Computed values

Compound; Symmetry; System; Theory; Remark; Result; measured
ordered ZrGe₀.₂₅Sn₀.₇₅; P4̄3m; -; TM; -; density of states within about 0.2 eV of the Fermi energy 0.474 states/eV per atom; -
scandium oxide; C2/m; on the lattice of Ga2O3; DFT (r2SCAN); -; long-wavelength index of refraction (isotropic average) 2.115; unstrained Sc2O3 (cubic, Ia-3): refractive index = 1.9943 (at 589 nm)
Hf₂MoIn; P4/mmm; at 2 GPa; PET-OMat-S (machine-learned potential); -; softest optical mode frequency at q = 0 (negative if unstable) 86.69 cm-1; -
Cs₃WO₃F₃; R3; -; DFT (PBEsol); -; bulk modulus B 31 GPa; -
A15 Nb₃Bi; -; -; DFT (r2SCAN); -; cell volume per atom 19.2 A^3/atom; -
Cs2CaI3Cl; Immm; -; DFT (r2SCAN); -; "highest Γ-point phonon frequency of the simulation cell 257.6 cm-1; energy relative to the composition-weighted average of Cs₂CaI₄ and Cs₂CaCl₄ in their I4/mmm forms -16.76 meV per atom"; -
Ta₂Mo₂CN; Imm2; -; PET-OMat-S (machine-learned potential); without LO-TO splitting; ω_max(Γ) 640 cm-1; -
InAl3SbAs3; Pm; on the lattice of InGa3SbAs3; MACE-MPA-0 (machine-learned potential); -; softest optical mode frequency at q = 0 (negative if unstable) 50.98 cm-1; -
AgCu; P6₃/mmc; -; DFT-LDA; without LO-TO splitting; ω_max(Γ) 293 cm-1; -
AuAlTe2; I-42d; -; r2SCAN+SOC; -; enthalpy of formation -0.33 eV per atom; -
YAgS₂; P2/m; -; DFT (r2SCAN); -; static relative permittivity 15.6; -
Ga₃BN₃As; P3m1; -; hybrid DFT (HSE06); -; average electron effective mass 0.21 m0; -
yttrium niobate; I4₁/amd; -; DFT (r2SCAN); -; static relative permittivity 12.6; -
Ir₃Co; Pm3̄m; -; PET-OMat-S (machine-learned potential); -; softest optical mode frequency at q = 0 (negative if unstable) 106.4 cm-1; -
ordered Ta₀.₅Nb₀.₅C; P6̄m2; -; DFT (r2SCAN); without LO-TO splitting; ω_max(Γ) 681 cm-1; -
ordered K₀.₅Li₀.₅SnBr₃; R3; -; PET-OMat-S (machine-learned potential); -; enthalpy of formation -1.25 eV per atom; -
ordered Zr₀.₅Ti₁.₅Ge; I4mm; -; DFT (r2SCAN); -; ρ × λ parallel to the c axis 13.86 10⁻¹⁶ Ω m²; -
ordered Ba₀.₅Sr₀.₂₅Ca₀.₂₅; Cmm2; -; r2SCAN+SOC; -; density of states within about 0.2 eV of the Fermi energy 1.323 states/eV per atom; -
LaZn₂HgSi; I4mm; -; HISS; -; density of states within about 0.2 eV of the Fermi energy 0.182 states/eV per atom; -
CaAg₂Sn₃; P6/mmm; -; hybrid DFT (HSE06); -; bulk modulus B 54 GPa; -
tin dioxide; C2/m; -; r2SCAN50; -; calculated minimum direct energy gap 6.679 eV; SnO2 (P42/mnm): band gap = 3.5 eV (approximate)
LuSbBr₆; C2; -; HSE06+D3; -; calculated bandgap 3.90 eV; -
Sn₃S₂Te₄; P3m1; on the lattice of Zr3S2Te4; HSE12; -; calculated bandgap 0.00 eV; -
Ag4SnSb; P4/mmm; +1.5% biaxial strain in the (110) plane; PET-MAD-S 1.6 (machine-learned potential); without LO-TO splitting; ω_max(Γ) 138 cm-1; -